Formula & System & Functional & Remark & Result \\
\hline
zinc blende Si0.5Ge0.5 & W interstitial defect, alloy with ordered site occupancies, energetically preferred defect structure taken separately for each charge & DD-r2SCAN & not checked against measurements & diagonal component of the isotropic elastic dipole tensor, P11 = P22 = P33 (charge state 0, positive for lattice expansion) 2.7 eV \\
Cu & substitutional Al & RPBE & the same calculation in PBEsol missed its lab check & principal value of the isotropic elastic dipole tensor, P (positive = expansive) 1.8 eV \\
Au & substitutional Al & PBEsol & this method missed its lab check & principal value of the isotropic elastic dipole tensor, P (positive = expansive) -2.2 eV \\
B2 NiAl & Nb substituting for Ni & r2SCAN & not checked against measurements & principal value of the isotropic elastic dipole tensor, P (positive = expansive) 13.3 eV \\